Computed values

## Ge1 P16 Si7 Sr8 (space group I-4)
r2SCAN meta-GGA results
formation energy per atom: -0.81 eV atom⁻¹